Simulation summary

Within r²SCAN, Sc2IrO6 [P4_2/mnm, #136] is found to have a mean net atomic charge of Sc from Bader analysis of 2.13 e, a mean net atomic charge of Ir from Bader analysis of 2.36 e and a mean net atomic charge of O from Bader analysis of -1.10 e.